| Crystal | Symmetry | Case | Functional | Remark | Surface energy [J/m2] |
|---|---|---|---|---|---|
| MoZn3 | Pm-3m | (211) surface | r²SCAN | - | 2.17 |
| double perovskite AgCs₂AsCl₆ | - | (110) surface | r2SCAN+rVV10 | - | 0.32 |
| ZnCs₄P₂ | R-3m, no. 166 | (0001) surface | r2SCAN+U | - | 0.15 |
| Ti₅Bi₄Sr₂O₁₈ | Aea2, no. 41 | (131) surface | r²SCAN | - | 1.03 |
| Mn5Co6Al | Cmmm | (010) surface | r²SCAN | - | 2.36 |
| FeCo4Al | C2/m | (101) surface | r²SCAN | - | 2.38 |
| CaSi₂O₅ | Pbam, no. 55 | (021) surface | r²SCAN | - | 1.01 |
| GeSiSe₃ | C2/m, no. 12 | (100) surface | r2SCAN+D4 | - | 0.24 |
| IrSc₃O₆ | R-3, no. 148 | (21-31) surface | r²SCAN | may be polar | 1.58 |
| Pd₂NiCa₂ | Immm, no. 71 | (001) surface, NSP calculation | r²SCAN | - | 0.90 |
| La2MgTiO6 | P21/c | (11-3) surface | r²SCAN | perhaps lowered by a distortion | 1.21 |
| MnCaPF | P4/nmm, no. 129 | (110) surface | r²SCAN | may be polar | 1.72 |
| Ga₂AgLi₂ | R-3m, no. 166 | (10-11) surface | r²SCAN | - | 0.56 |
| CrTa₂B₂ | P4/mbm, no. 127 | (100) surface, NSP calculation | r²SCAN | - | 3.99 |
| Heusler AlTiCo₂ | Fm-3m, no. 225 | (331) surface | r²SCAN | - | 2.80 |
| Sc₄MgS₇ | Cm, no. 8 | (010) surface | r2SCAN+rVV10 | - | 1.21 |
| ordered In₀.₅Al₀.₅Te | I4/mcm, no. 140 | (100) surface | r²SCAN | - | 0.16 |
| Sr₂Si₃ | Cmcm, no. 63 | (111) surface | r²SCAN | - | 0.55 |
| Y₄Se₇ | P-42m, no. 111 | (103) surface | r2SCAN+rVV10 | - | 0.81 |
| Ga₃ZnTh₄ | Amm2, no. 38 | (001) surface | r²SCAN | - | 0.99 |
| Zr₃Y₄O₁₂ | P-1, no. 2 | (1-20) surface | r²SCAN | - | 1.10 |
| Pr3AsSe2 | Immm | (105) surface | r²SCAN | - | 0.69 |
| Ag2HgSiTe3Se | Cm | (001) surface | r2SCAN+rVV10 | may be polar | 0.62 |
| Zr3SnO8 | P2 | (11-1) surface | r²SCAN | - | 1.37 |